Formula  Symmetry  Functional  Result
iron iridium silicide Fe₃IrSi₄  R3, no. 146  r2SCAN meta-GGA  field gradient Vzz (Ir) 8.07 ×10²¹ V/m²; field gradient's asymmetry (Ir) 0.11; quadrupole coupling size (Ir) 159 MHz; highest NQR line (Ir) 79.7 MHz
intermetallic Y₂Ir₃AuGa₄  P-4m2, no. 115  r2SCAN meta-GGA  field gradient Vzz (Au) 18.5 ×10²¹ V/m²; field gradient's asymmetry (Au) 0.00; quadrupole coupling size (Au) 245 MHz; highest NQR line (Au) 122 MHz
intermetallic Sr₃PtZn₃  C2/m, no. 12  r2SCAN meta-GGA  field gradient Vzz (Pt) -10.9 ×10²¹ V/m²; field gradient's asymmetry (Pt) 0.67
cesium mercury cadmium fluoride Cs₃Hg₂CdF₉  P-3m1, no. 164  r2SCAN meta-GGA  field gradient Vzz (Hg) -0.23 ×10²¹ V/m²; field gradient's asymmetry (Hg) 0.00; quadrupole coupling size (Hg) 2.17 MHz; highest NQR line (Hg) 1.08 MHz
intermetallic TaVNiPt  Pmmm, no. 47  r2SCAN meta-GGA  field gradient Vzz (Ta) 2.73 ×10²¹ V/m²; field gradient's asymmetry (Ta) 0.50; quadrupole coupling size (Ta) 210 MHz; highest NQR line (Ta) 43.7 MHz
intermetallic Ca₂Au₆Sn  P-3m1, no. 164  r2SCAN meta-GGA  field gradient Vzz (Au) -9.27 ×10²¹ V/m²; field gradient's asymmetry (Au) 0.10
Y2Pt  C2/m  r2SCAN meta-GGA  field gradient Vzz (Pt) -24.5 ×10²¹ V/m²; field gradient's asymmetry (Pt) 0.11
intermetallic Sr₂IrPd₃Ga₄  P-4m2, no. 115  r2SCAN meta-GGA  field gradient Vzz (Ir) 12.0 ×10²¹ V/m²; field gradient's asymmetry (Ir) 0.00
Ca2PtGa2  C2/m  r2SCAN meta-GGA  field gradient Vzz (Pt) 17.3 ×10²¹ V/m²; field gradient's asymmetry (Pt) 0.12
intermetallic Y₅Ru₂Au  I4/mcm, no. 140  r2SCAN meta-GGA  field gradient Vzz (Au) -6.51 ×10²¹ V/m²; field gradient's asymmetry (Au) 0.00
intermetallic CaLa₂Ni₂Pt₇  R-3m, no. 166  r2SCAN meta-GGA  field gradient Vzz (La) 0.38 ×10²¹ V/m²
intermetallic RbHg₂  Imma, no. 74  r2SCAN meta-GGA  field gradient Vzz (Hg) 5.76 ×10²¹ V/m²; field gradient's asymmetry (Hg) 0.25
silver gold telluride Ag₅AuTe₃  C2/c, no. 15  r2SCAN meta-GGA  field gradient Vzz (Au) -6.83 ×10²¹ V/m²; field gradient's asymmetry (Au) 0.18; quadrupole coupling size (Au) 90.3 MHz; highest NQR line (Au) 45.4 MHz
intermetallic LaAuAl₃  I4mm, no. 107  r2SCAN meta-GGA  field gradient Vzz (Au) -1.18 ×10²¹ V/m²; field gradient's asymmetry (Au) 0.00
intermetallic Sr₂Au₂Bi  Immm, no. 71  r²SCAN+rVV10  field gradient Vzz (Au) 34.8 ×10²¹ V/m²; field gradient's asymmetry (Au) 0.49
mercury aluminum fluoride HgAlF₅  Immm, no. 71  r2SCAN meta-GGA  field gradient Vzz (Hg) -17.3 ×10²¹ V/m²; field gradient's asymmetry (Hg) 0.76; quadrupole coupling size (Hg) 162 MHz; highest NQR line (Hg) 88.2 MHz